| compound | space group | theory | result |
|---|---|---|---|
| In11Ti5 | P4mm, No. 99 | OFR2 | density of states within about 0.4 eV of the Fermi level 0.531 states/eV per atom |
| MoAl | I4_1/amd, No. 141 | DFT-r2SCAN | density of states within about 0.4 eV of the Fermi level 0.328 states/eV per atom; energy relative to the C2/m structure -70.04 meV/atom |